Calculated properties

We ran harmonic transition-state theory on rev-vdW-DF2 on cleavage of SiH3SiH2SiH2* into SiH2SiH2* and SiH3* on δ-Ni2Si(100) terminated by Ni (axis convention b < a < c) (remark: this method missed its lab check on barriers; an adsorbate has partly split; an earlier saddle may be higher) and found that its decadic logarithm of the forward rate coefficient in s⁻¹ at 200 °C is 10.9, its decadic logarithm of the forward rate coefficient in s⁻¹ at 300 °C is 11.2 and its decadic logarithm of the forward rate coefficient in s⁻¹ at 400 °C is 11.4.
We ran r2SCAN meta-GGA on oxygen vacancy in W(110)/a-Al2O3/W(110) stack (distance to the outermost electrode plane 7.2 Å, interface 1, in am-Al2O3, coordination 3 Al, sheet density 8.8×10¹³ cm⁻²) (remark: one site in one model) and found that its formal charge state of the defect at the electrode's EF is 0.00 e and its d_min(Al–Al) across the vacancy is 2.74 Å.
When a free pair of neutral oxygen and zinc atoms (lowest-lying state found, central collision (b = 0), energy in the centre-of-mass frame) is calculated with scalar-relativistic r²SCAN (remark: not checked against measurements), the apsis of the collision at 1000 eV is 0.3897 Å and the apsis of the collision at 3000 eV is 0.2464 Å.
We ran DD-r²SCAN on an Ir interstitial (Ir_i) in diamond cubic Si (spin state with total moment 1 μB for defect charge 0 and 0 μB for defect charge -1) (remark: such values missed their lab check) and found that its luminescence band width at 0 K for capture of an electron by the defect with charge 0 is 0.10 eV and its 0 K emission peak width (FWHM) for capture of a VBM hole by the -1 charge state is 0.09 eV.
When a Ga atom (bonded to 4 O; 3.71 Å from the defect) at an O vacancy holding one H (charge +1; as H on metal; the missing O was bonded to 1 Ga and 3 Zn; nearest metals Ga at 1.7 Å, Zn at 2.1 Å, Zn at 2.4 Å, Zn at 2.8 Å and Zn at 3.3 Å) in amorphous oxide with a metal composition of In:Ga:Zn = 1:3:6 is calculated with r2SCAN meta-GGA (remark: not checked against measurements; a learned potential made the glass; without the cell's charged background, about 0.2 eV higher per unit of positive charge; with the core hole its sign may differ), the initial-state Ga 1s core-level binding energy shift relative to the Ga average in the defect-free film is 0.58 eV and the ΔEB(Ga 1s, initial state) with respect to the same site in the defect-free cell is -0.01 eV.
When the gas-phase dissociative ionization e⁻ + P(NMe2) → P⁺ + NMe2 + 2 e⁻ is calculated with B2GP-PLYP-D3(BJ)//ωB97X-D3(BJ) (remark: not checked against measurements), the thermochemical onset at 0 K is 13.13 eV.
We ran r²SCAN+rVV10 on the reaction O-H* + SiH3(nBu) → O-SiH2(nBu)* + H2 (SiH3(nBu) = butylsilane) on amorphous Al2O3 with 7.2 OH per nm² (1.11 nm² cell) (remark: this method missed its lab check on barriers; a higher saddle may lie on the way; includes a surface proton's move; one patch of a glass that a learned potential made; the slab has a lower form) and found that its activation barrier from the adsorbed state is 0.80 eV.
When fragmentation of a free AgCl molecule into the Ag⁻ anion and atomic chlorine upon electron capture is calculated with CCSD(T)//ωB97X-D3(BJ) (remark: not checked against measurements), the thermochemical onset at 0 K is 1.85 eV.
When Mg on Zn's site next to a vacancy of Zn in wurtzite ZnO (P63mc) (charge 0, spin 1, about C1 symmetry, nucleus: Mg with 4 O at 1.89 to 1.98 Å, part of the defect, 3.33 Å from the atom with the most spin) is calculated with r²SCAN on HSE06 geometries, the CQ(²⁵Mg) is -6.02 MHz and the Voronoi atomic spin population ρ is -0.001 electrons.
We ran DD-r²SCAN on a C interstitial (C_i) in beta-Ga2O3 (#12) (net spin moment: 1 μB for charge +3, 0 μB for charge +2, metastable defect configuration for charge +2) (remark: one charge is never the lowest (negative U)) and found that its charge-state transition level (3+/2+) referenced to the VBM is 3.03 eV and its charge-state transition level (3+/2+) under the CBM is 2.52 eV.
When the reaction BCl3(g) + H* → BCl2* + HCl(g) (exchange with a surface group; the two bonds swap partners) at a surface Ge atom next to Si on Si(001)-(2×1)-H surface (2.36 nm² surface cell) is calculated with ωB97M-V//r²SCAN+rVV10 with a CCSD(T) cluster correction (remark: not checked against measurements), the activation energy from the adsorbed state is 1.61 eV, the transition state energy with respect to the isolated reactants is 1.30 eV, the Ea,rev (from adsorbed products) is 1.07 eV and the overall reaction barrier, maximum energy rise from any state to a subsequent state, including product desorption is 1.61 eV.
When AlCl3 adsorbed on amorphous Si2N2O with 1.7 NH2, 3.4 OH and 3.4 NH per nm² (coverage 0.85 per nm², intact) is calculated with ωB97M-V//r²SCAN+rVV10 (remark: not checked against measurements; one small patch, and a learned potential made the glass; the surface is metastable, as it has a lower form; a bond of the surface opens), the adsorption energy E_ads, with ½ E(Al2Cl6) as the adsorbate reference is -1.65 eV.
We ran DFT (PBEsol) on SrTiO3 in the perovskite structure with 1 vacant Sr site and 1 vacant O site for every 8 formula units (lowest-energy configuration found, relaxed at zero stress, space group Cm, pseudocubic axes a ≤ b ≤ c, single domain, clamped, 0 K) (remark: the same calculation in r2SCAN+rVV10 missed its lab check; functionals disagree on whether it's polar; seems to include a switch that may be irreversible; the cell is polar, so this may be a frozen ferroelectric's response; omits the quantum motion that keeps real SrTiO3 non-polar) and found that its dielectric constant along c between fields of ±1 MV/cm is 168, its induced polarization P_ind at E = 1 MV/cm (along c, stiffer polarity) is 8.77 μC cm⁻², its U_stored (1 MV/cm, E ∥ c, stiffer polarity) is 3.55 J/cm³, its induced polarization at 1 MV/cm in the softer direction along the c axis is 20.89 μC cm⁻² and its stored energy density W at E = 1 MV/cm (E ∥ c, softer sense) is 3.61 J/cm³.
When V on Rh(110) in pseudomorphic registry is calculated with DFT (PBEsol) (remark: the same calculation in r2SCAN+rVV10 missed its lab check on wetting; the program warned about an electronic state), the mean adatom binding energy in the first ML, gas-phase atom reference (positive = bound) is 6.68 eV.
We ran RPBE//rev-vdW-DF2 on Mo(321) with adsorbed Al(CH3)2Cl (remark: the same calculation in rev-vdW-DF2 missed its lab check on binding energies; some starts fell apart, so it may be short-lived) and found that its harmonic-oscillator adsorption free energy at 10 Pa, 200 °C is 0.02 eV, its harmonic-oscillator adsorption free energy at 10 Pa, 300 °C is 0.32 eV and its harmonic-oscillator adsorption free energy at 10 Pa, 400 °C is 0.61 eV.
When Cu_i at the (0001) double Shockley stacking fault (2SSF) of type (6,2) in CSi (#186) (4H polytype, Zhdanov symbol read towards the Si-terminated face, charge state q = +1) is calculated with HSE06 on r²SCAN geometries (VASP) (remark: not checked against measurements; uncertain by about 0.01 eV from the potential step across the fault), the energy of segregation from the guest's lower-energy side of the polar fault to its preferred site within or next to the fault (negative when bound) is 0.006 eV.